Calculated properties

K8Al2O7 (space group P21/c) was studied in r²SCAN, where its theoretical bandgap equals 2.84 eV.

B2CZr2 (space group #166) was studied in r²SCAN, where its theoretical bandgap equals 0.00 eV.

Within HSE06, MoNO4P (space group #85) is found to have a theoretical bandgap of 3.53 eV.

Within DD-RSH-CAM, Al2S3 (space group I41/amd) is found to have a theoretical bandgap of 3.07 eV. When Al2S3 (P61) is measured, the band gap is 4.1 eV.